Calculated properties

We ran PBE on Cu (space group Fm-3m) and found that its density of states N(E) averaged over approximately E_F ± 0.2 eV is 0.291 states/eV per atom and its average electron speed at the Fermi level is 11.02 10⁵ m/s.
When SbNiS3 (space group C2/m) (under 1.5 GPa pressure) is calculated with optB86b-vdW, the density of states N(E) averaged over approximately E_F ± 0.2 eV is 0.480 states/eV per atom.
We ran r2SCAN+rVV10 on W2Co2CuAl3 (space group Pmmm) and found that its density of states N(E) averaged over approximately E_F ± 0.2 eV is 0.754 states/eV per atom.
When AuBSe2 (space group P3m1) is calculated with PBE+D3(BJ), the density of states N(E) averaged over approximately E_F ± 0.2 eV is 0.259 states/eV per atom.
We ran rSCAN on TiNbN2 (space group P4/mmm) (+2.4% biaxial strain in (110), no Poisson relaxation) and found that its density of states N(E) averaged over approximately E_F ± 0.2 eV is 0.508 states/eV per atom.
When PtAl (space group Pm-3m) (lattice fixed to that of NiAl) is calculated with PBE, the density of states N(E) averaged over approximately E_F ± 0.2 eV is 0.305 states/eV per atom.
When ScSb (space group Fm-3m) (lattice fixed to that of ScBi) is calculated with optB88-vdW, the density of states N(E) averaged over approximately E_F ± 0.2 eV is 0.170 states/eV per atom, the average electron speed at the Fermi level is 5.818 10⁵ m/s, the shear modulus (VRH average) is 32.39 GPa, the modulus of elasticity (Hill average) is 80.05 GPa, the c11 is 113.3 GPa and the c12 is 19.07 GPa.
We ran PBEsol on CuGaOSe (space group R3m) (under 3 GPa pressure) and found that its density of states N(E) averaged over approximately E_F ± 0.2 eV is 0.385 states/eV per atom and its average electron speed at the Fermi level is 3.062 10⁵ m/s.
When CoNi3Si4 (space group Pm) is calculated with MS2, the density of states N(E) averaged over approximately E_F ± 0.2 eV is 0.258 states/eV per atom.
When FeIr3 (space group Pm-3m) is calculated with revPBE (remark: not the ground state), the density of states N(E) averaged over approximately E_F ± 0.2 eV is 1.192 states/eV per atom, the average electron speed at the Fermi level is 3.036 10⁵ m/s, the DOS spin polarization near E_F is 34.09 % and the maximum site-projected spin moment is 2.829 μ_B.
When SnSi7 (space group Amm2) (lattice fixed to that of GeSi7) is calculated with GFN1-xTB (tight binding), the density of states N(E) averaged over approximately E_F ± 0.2 eV is 0.039 states/eV per atom.
We ran r²SCAN on AuGa2 (space group Fm-3m) and found that its density of states N(E) averaged over approximately E_F ± 0.2 eV is 0.292 states/eV per atom, its average electron speed at the Fermi level is 11.64 10⁵ m/s, its shear modulus (VRH average) is 18.99 GPa, its modulus of elasticity (Hill average) is 53.11 GPa, its c11 is 102.7 GPa and its c12 is 79.86 GPa.
When LaRu2As2 (space group I4/mmm) is calculated with PBEsol, the density of states N(E) averaged over approximately E_F ± 0.2 eV is 0.494 states/eV per atom, the ħω_p (directional average) is 3.752 eV, the Drude plasma frequency for light polarized in the basal plane is 2.718 eV, the unscreened plasma frequency along c is 5.240 eV, the mean ρ_0 × λ over crystal directions is 17.92 10⁻¹⁶ Ω m² and the in-plane ρ_0 × λ (⊥ c) is 31.47 10⁻¹⁶ Ω m².
We ran PBEsol+D3(BJ) on Ag2CuIn (space group P3m1) (at 2.5 GPa) (remark: doubtful: the k-mesh, or the interpolation on it, may be too coarse) and found that its density of states N(E) averaged over approximately E_F ± 0.2 eV is 0.252 states/eV per atom and its average electron speed at the Fermi level is 10.48 10⁵ m/s.
We ran PBEsol on L12 Pt3Ge (space group Pm-3m) and found that its density of states N(E) averaged over approximately E_F ± 0.2 eV is 0.385 states/eV per atom, its average electron speed at the Fermi level is 3.235 10⁵ m/s, its shear modulus (VRH average) is 56.01 GPa, its modulus of elasticity (Hill average) is 155.9 GPa, its c11 is 299.8 GPa and its c12 is 210.3 GPa.
When IrPt2PdSi4 (space group Pm) (+1.5% strain applied along the [001] axis) is calculated with LDA, the density of states N(E) averaged over approximately E_F ± 0.2 eV is 0.255 states/eV per atom.
When Ru2CTe (space group Pmn21) ((001) plane strained biaxially by -0.8%) is calculated with PBE, the density of states N(E) averaged over approximately E_F ± 0.2 eV is 0.583 states/eV per atom, the elastic strain energy is 1.461 meV/atom and the mean in-plane stress σ_∥ (positive = tensile) is -1.809 GPa.
When TiMoN2 (space group Pmm2) is calculated with LDA, the density of states N(E) averaged over approximately E_F ± 0.2 eV is 0.086 states/eV per atom.
We ran r²SCAN on ZrSi3Ge4 (space group Pmm2) and found that its density of states N(E) averaged over approximately E_F ± 0.2 eV is 0.058 states/eV per atom.
When Sn5GeC4 (space group Imm2) is calculated with LDA (remark: doubtful), the density of states N(E) averaged over approximately E_F ± 0.2 eV is 0.084 states/eV per atom.
We ran LDA on Ni2SiGe (space group Pmc21) and found that its density of states N(E) averaged over approximately E_F ± 0.2 eV is 0.277 states/eV per atom.
When ZrTaTi2Si4 (space group Pmm2) (under 9 GPa pressure) is calculated with PBEsol, the density of states N(E) averaged over approximately E_F ± 0.2 eV is 0.511 states/eV per atom.
When NiPd (space group P-6m2) is calculated with revTPSS, the density of states N(E) averaged over approximately E_F ± 0.2 eV is 1.818 states/eV per atom, the DOS spin polarization near E_F is -82.65 % and the maximum site-projected spin moment is 0.830 μ_B.
We ran MS2 on CaF2-type PtAl2 ((001) plane strained biaxially by +1%) and found that its density of states N(E) averaged over approximately E_F ± 0.2 eV is 0.389 states/eV per atom and its average electron speed at the Fermi level is 10.02 10⁵ m/s.